Computed values

tetragonal MgLa2Y intermetallic (space group #119) by PBEsol -> incompressibility 34 GPa